DFT results

Si(110) surface with all other surface sites capped by H, reaction SiH3CH3(g) → SiH3* + CH3* (dissociative adsorption) at two top atoms that face each other across a trough (bare Si and bare Si), periodic surface cell, 1.25 nm² by transition-state theory on r2SCAN+rVV10 (remark: this method missed its lab check on barriers) -> decadic logarithm of the rate per available site in 1/s, from the gas phase over the barrier, at 1 Torr and 400 °C -1.6, decadic logarithm of the rate per available site in 1/s, from the gas phase over the barrier, at 1 Torr and 600 °C -0.8, decadic logarithm of the rate per available site in 1/s, from the gas phase over the barrier, at 1 Torr and 800 °C -0.2, decadic logarithm of the rate per available site in 1/s, from the gas phase over the barrier, at 1 Torr and 1000 °C 0.2, log10[k(400 °C)/s⁻¹], starting from the adsorbed state 6.1, log10[k(600 °C)/s⁻¹], starting from the adsorbed state 7.1